Calculations on titanium niobium carbide (TiNb3C4) (Cmmm) with DFT-r2SCAN yield a theoretical band gap of 0.00 eV.
Calculations on the 2D heterostructure BiOCl/ZrS2 with HSE06 with r2SCAN's spin-orbit shift yield a theoretical lower sheet's gap of 1.98 eV and a theoretical upper sheet's gap of 3.51 eV.
With DFT-HSE06, we obtain for rock-salt MgSe (Fm-3m) a theoretical band gap of 2.65 eV. When MgSe (zinc blende, F-43m) is measured, the band gap is 4.05 eV (300 K).
Calculations on a film of tetragonal Mo5Ge3(100) on monoclinic HfZrO4(001) [ferroelectric hafnia (100)] with r2SCAN+rVV10 (remark: this method failed a lab check: work of separation) yield a work of separation of 1.36 J/m².
Calculations on iridium boride (Ir2B) (P6_3/mmc) with DFT-r2SCAN yield a density of 18.48 g/cm³, an energy above competing phases of 47 meV/atom, a cohesive energy of 6.97 eV/atom and a states at Fermi level of 0.60 per eV per atom.
With r2SCAN+rVV10 with HSE06 band edges, we obtain for La2SiO5(100) with a Cu(111) overlayer an electron barrier of 2.79 eV.
With r2SCAN+rVV10, we obtain for a film of hexagonal Ru(0001) on cubic KBr(100) a shortest distance across of 2.84 Å and an interface dipole of 2.33 eV.
With r2SCAN+rVV10, we obtain for I4/mmm SrO2(001) on Pnma CaSnO3(010) a work of separation of 0.798 J/m², a shortest distance across of 2.21 Å and an interface dipole of -0.742 eV.
Calculations on P4/nmm LaSF(001) on Fm-3m SnTe(100) with r2SCAN+rVV10 with HSE06 band edges yield a valence offset (film less substrate) of -2.62 eV and a conduction offset (film less substrate) of -0.523 eV.
Calculations on Tl on amorphous Al2O3 with DFT-r2SCAN (remark: a learned potential made the glass) yield a work function of the parted electrode of 3.44 eV and a unrelaxed work of separation of 0.296 J/m².
With r2SCAN+rVV10, we obtain for a film of Ruddlesden-Popper Ba2ZrS4(001) on cubic Rb2TeCl6(100) a work of separation of 0.278 J/m², a shortest distance across of 3.12 Å and an interface dipole of 0.432 eV.
Calculations on P-AuBr(001) on top of hexagonal Si3N4(10-10) with r2SCAN+rVV10 with HSE06 band edges yield a valence offset (film less substrate) of 0.739 eV and a conduction offset (film less substrate) of -2.55 eV.
Calculations on a film of cubic ZnS(110) on HfO2(010) [Pbca] with r2SCAN+rVV10 yield a work of separation of 1.31 J/m², a shortest distance across of 1.94 Å and an interface dipole of 0.317 eV.
Calculations on a tetragonal HfSiS(001)/monoclinic LaVO4(001) Schottky contact with r2SCAN+rVV10 with HSE06 band edges (remark: this method failed a lab check: a barrier's change between two metals on one substrate) yield an electron barrier of 0.764 eV and a hole barrier of 4.35 eV.
Calculations on orthorhombic CaCl2(010) on top of cubic GaAs(100) with r2SCAN+rVV10 with HSE06 band edges yield a valence offset (film less substrate) of -3.66 eV and a conduction offset (film less substrate) of 2.08 eV.
Calculations on a film of hcp Er(10-10) on hexagonal WC(10-10) with r2SCAN+rVV10 yield a work of separation of 4.13 J/m², a shortest distance across of 2.40 Å and a contact potential of -1.92 eV.